{"compound": "La2Fe17", "space_group": "R-3m", "method": "r2SCAN", "density of states within about 0.4 eV of the Fermi level [states/eV per atom]": 0.682, "spin polarisation near the Fermi level [%]": -56.09, "largest spin moment on one atom [μB]": 2.724}
{"compound": "TiMnFe2Ir2Al2", "space_group": "P-4m2", "method": "PBEsol", "magnetic moment [μB per atom]": 0.39}